Ca2Ga2O5 (Ima2), Fe on the Ga site by derived from HSE06, and from the study of a defect (r²SCAN, against HSE06's band edges) → distance of Fe's acceptor level from the nearer band edge 0.58 eV
CuZnAl2Si3BN8 (P-4), Fe on the Al site by derived from HSE06, and from the study of a defect (r²SCAN, against HSE06's band edges) → distance of Fe's acceptor level from the nearer band edge 1.52 eV